Simulation summary

Crystal  System  Theory  Remark  Three-dimensional diffusion barrier [eV]
Si  Zr migration by the interstitial mechanism, diamond-cubic, charge 0, unpaired electrons: 2  r2SCAN  At the lowest form or the saddle a carrier is only weakly bound, and spreads over much of the supercell  2.33